Simulation summary

crystal	system	theory	distortion energy of the sheet [eV]
lone iron atom on a free-standing one-layer 1T-PtS2 membrane with one missing S atom in the top face	saddle-point geometry for through-sheet diffusion	r2SCAN+rVV10	2.59
one V atom on suspended single-layer 1H-NbS2 with two vertically aligned S vacancies, one per face	saddle-point geometry for through-sheet diffusion	rev-vdW-DF2	4.64